Simulation summary

B4Sb3As (P-43m); PET-OMAD-S (machine-learned potential); cell volume per atom: 16.7 Å^3/atom
NbMo2ReS8 (Pm), two-dimensional crystal, 1 ML; PBE+D3(BJ); electron affinity (EA): 4.42 eV
rhombohedral Al4C3 (R-3m), neutral C vacancy (6-fold site), under +1.5% of biaxial strain in the (0001) plane, 49-atom cell; r2SCAN; calculated HOMO-LUMO energy gap ΔE_HL: 0.666 eV
rock-salt BaO (Fm-3m), (110) surface, 11.7 Å film; r²SCAN+D3(BJ); electron affinity (EA): 0.73 eV; vs lab value: BaO (Fm-3m): electron affinity 1.3 eV
chalcopyrite AgGaS2 (I-42d), (110) surface, 6.0 Å film; LDA; calculated minimum direct band gap: 1.690 eV; vs lab value: bulk AgGaS2 (I-42d): band gap 2.7 eV
ordered AlSe0.75S0.25 (P3m1), neutral missing Se atom (VSe) (site 1 of 3), 32-atom simulation cell, with respect to the elemental phases; PBEsol+D3(BJ); E_f: 3.12 eV
Cd2PbHg3S3Se3 (P31m); LDA (remark: doubtful); harmonic average of the effective mass of holes over crystal directions: 0.211 m_0
3R-MoSe2 (R3m), sheet, 1 layer; TPSS; E_vac − E_VBM: 5.36 eV
In2CS (P3m1); PBEsol; bulk modulus B_0: 74 GPa
CoCuAl2 (Cmmm); LDA; cell volume per atom: 13.6 Å^3/atom
NbMoW2Se8 (Pmm2); optB88-vdW (remark: doubtful: it includes the strain energy of another functional's geometry); ΔH_f: -0.65 eV per atom
HgIn2 (I4/mmm), Cd substituting for In, 10% Cd; PBEsol; unit-cell edge length a: 3.327 angstrom; cell parameter along the c axis: 13.16 angstrom; average bond length at the dopant site (12 nearest neighbors): 3.238 angstrom; relative change in volume per atom: -1.507 %
FeCoB2(100) (Pmn21), 7.5 Å thick layer; PBE; vacuum work function: 5.00 eV
Al4Ta3NbO16 (Immm); PBEsol; ΔH_f: -2.96 eV per atom
CoPtSi2(001) (P21), 4.8 Å thick layer; PBEsol (remark: doubtful: it includes the strain energy of another functional's geometry); E_surf: 1.19 J/m2
SnGeSSe3 (Pm), neutral missing Se atom (VSe) (site 2 of 6), 24-atom simulation cell, with respect to the elemental phases; PET-OMat-S (machine-learned potential) (remark: doubtful: it includes the strain energy of another functional's geometry); E_f: 0.95 eV